Simulation summary

crystal & case & theory & calculated E$_{gap}$ [eV] \\
\hline
Cu3Au-type Pt$_3$Ti & under an applied pressure of 8 GPa & DFT-PBEsol & 0.00 \\